First-principles data

Within r²SCAN+rVV10, lone tungsten adatom on suspended monolayer 1H-MoS$_{2}$ with a molybdenum monovacancy (at the relaxed adatom position) is found to have a Bader charge on the W atom of 1.50 e, a Hirshfeld moment on W of 0.00 μB, a total magnetization of 0 μB, a closest W–S distance of 2.40 Å and a closest W–Mo distance of 3.17 Å. Within r²SCAN on r²SCAN+rVV10 geometries, a W atom (in F5W; bonded to 5 F, and to Ru of the surface) of the adsorbed product of the step WF6 → WF5* + F* on bare Ru(0001) (coverage 0.99 per nm²) (remark: the product may have lower forms) is found to have a Bader charge on W in the ground state of 2.38 e, a q$_{Bader}$(W) with the core hole (hole charge included) of 2.01 e and a gain in QTAIM electron population of the adsorbate due to the core hole (exaggerates the charge transfer) of 1.19. Within DFT (r2SCAN), W replacing Ti at the metal-centered coherent twin boundary (cations on the twin plane), (111), in titanium nitride (Fm-3m, No. 225) is found to have a Q$_{Bader}$(W), site nearest the fault plane of 1.58 e, a nearest-neighbour distance of W at the site closest to the fault plane of 2.144 Å, a Bader charge of W far from the fault of 1.76 e, a nearest-neighbor distance of W far from the fault of 2.146 Å and a relaxation volume at a bulk-like site far from the fault plane of 1.0 Å³. A W$_{i}$ center in niobium carbide (Fm-3m, No. 225) was studied in DFT (r2SCAN), where its Bader charge on W equals 0.92 e, its atomic magnetic moment of tungsten equals 0.0 μB, its relaxation volume ΔV$_{rel}$ equals 27.1 Å³, its nearest W–C separation equals 1.98 Å and its nearest W–Nb separation equals 2.28 Å. Within r²SCAN+rVV10, W on free-standing divacancy graphene (at the relaxed adatom position) is found to have a Bader charge on the W atom of 1.59 e, a Hirshfeld moment on W of 0.21 μB, a total magnetization of 0 μB and a closest W–C distance of 2.03 Å. Within DFT (r2SCAN), an excess W atom in non-crystalline WSi$_{2}$ (largest-void insertion with ionic relaxation, mean of the per-site values) (remark: a learned potential made the glass) is found to have an electrons lost by W at its resting site (Bader analysis) of 0.21 e, a volume assigned to tungsten at rest by Bader partitioning of the charge density of 15.8 Å³, a local magnetic moment of W in the relaxed position of 0.0 μB and a shortest W–X distance (X = any atom), relaxed geometry of 2.43 Å. W on Pt's site at the intrinsic stacking fault on (111) in Pt (Fm-3m) was studied in DFT (r2SCAN), where its Q$_{Bader}$(W), site nearest the fault plane equals 1.52 e, its nearest-neighbour distance of W at the site closest to the fault plane equals 2.747 Å, its Bader charge of W far from the fault equals 1.53 e, its nearest-neighbor distance of W far from the fault equals 2.732 Å and its relaxation volume at a bulk-like site far from the fault plane equals -0.1 Å³. Within r²SCAN on r²SCAN+rVV10 geometries, a surface W atom (bonded to H and 10 W, and to Si of the adsorbate; 0.1 Å above the adsorbate-free surface's top heavy atom; one of 4 alike) beside reacted Si2H6 (split into 2 × SiH3 (on W)) on clean W(110) surface (adsorbate coverage of 0.88 per nm²) (remark: other products may be lower) is found to have a Bader charge on W in the ground state of 0.15 e and a q$_{Bader}$(W) with the core hole (hole charge included) of -0.49 e. Within r²SCAN on r²SCAN+rVV10 geometries, a W atom (in F5W; bonded to 5 F, and to C of the surface) of reacted WF6 (split into CH3F5W (with CH3 from the slab, with no bond to the surface) and F (on Si)) on α-cristobalite-type SiO$_{2}$(101) with 4.9 CH$_{3}$/nm² attached to surface silicon atoms (adsorbate coverage of 0.61 per nm²) (remark: other products may be lower; less sure, as electrons probably drifted into a level that the hole pulls down) is found to have a q$_{Bader}$(W) with the core hole (hole charge included) of 2.92 e and a gain in QTAIM electron population of the adsorbate due to the core hole (exaggerates the charge transfer) of 0.44. An O$_{Se}$ center in 2H-tungsten diselenide (2H structure, lattice parameters fixed at measured values, net charge 0) was studied in DFT (r2SCAN), where its mean Bader charge per atom for 3 W atoms lying 2.1 Å from the defect center equals 1.28 e, its q$_{Bader}$(Se) for one atom 2.8 Å from the defect center equals -0.53 e, its mean Bader charge per atom for 6 Se atoms lying 3.3 Å from the defect center equals -0.55 e, its mean Bader charge per atom for 3 W atoms lying 3.9 Å from the defect center equals 1.10 e and its mean Bader charge per atom for 5 Se atoms lying 4.2 Å from the defect center equals -0.55 e. Within DFT (r2SCAN), an excess W atom in non-crystalline W$_{2}$C (largest-void insertion with ionic relaxation, mean of the per-site values) (remark: a learned potential made the glass) is found to have an atoms-in-molecules (AIM) charge on W at the saddle of the easiest diffusion jump of 0.74 e, a Bader volume of W at the transition state of the easiest hop of 14.2 Å³, a local magnetic moment of W at the transition state of the lowest-barrier jump of 0.0 μB and a d$_{min}$(W–X), X = any atom, at the lowest-energy-barrier saddle point of 2.06 Å. Substitutional W on the Mo site at the maximum of the generalized stacking fault energy (GSFE) curve for 1/2[1-11] slip on the (110) plane in molybdenum (Im-3m, No. 229) was studied in DFT (r2SCAN), where its Q$_{Bader}$(W), site nearest the fault plane equals -0.16 e, its nearest-neighbour distance of W at the site closest to the fault plane equals 2.728 Å, its Bader charge of W far from the fault equals -0.18 e, its nearest-neighbor distance of W far from the fault equals 2.731 Å and its relaxation volume at a bulk-like site far from the fault plane equals 0.3 Å³.